Calculated properties

1. CaAl2Si2 in P-3m1, (11-20) surface, 6.2 Å film: GGA-PBEsol density of states N(E) averaged over approximately EF ± 0.2 eV 0.282 states/eV per atom
2. Ti2MnCo in Fm-3m: GGA-PBE density of states N(E) averaged over approximately EF ± 0.4 eV 0.544 states/eV per atom
3. CdS (cadmium(II) sulfide) in I-4m2, point defect S_i⁰, in-plane strain: -0.5% biaxial, plane: (001), cell size: 32 atoms, μ_S at the S-rich limit: GGA-PBE formation energy 1.61 eV
4. Ta2NbRu3(110) surface in P4/mmm, thickness t = 8.7 Å: GGA-PBE work function 4.54 eV
5. Al2CO (aluminium monoxycarbide) in P-6m2, (11-20) facet, thickness t = 5.2 Å: r2SCAN meta-GGA conduction band minimum below the vacuum level 2.78 eV
6. MgZnAl4O8 in F-43m: SevenNet-l3i5 (machine-learned potential) atomic volume 9.8 Å^3/atom
7. Sn2S3Se in Cm: PBE0@PBE calculated bandgap energy 2.38 eV
8. La5YO9 in R3, P substituting for O (site 2 of 5), 1 in 18: MACE-MPA-0 (machine-learned potential) energy of substitution 6.45 eV